At the LDA level, the (110) surface of VRh8 (I4/mmm) (11.3 Å film) shows a density of states within about 0.2 eV of the Fermi level of 1.352 states/eV per atom. At the EV93 level, the (100) face of intermetallic Zr2Ni2Ag (P4/mbm, No. 127) (film 10.5 angstroms in thickness) (remark: doubtful: the average over energy may be far from the value at the Fermi level itself, and can even change the other way) shows a density of states within about 0.2 eV of the Fermi level of 0.761 states/eV per atom.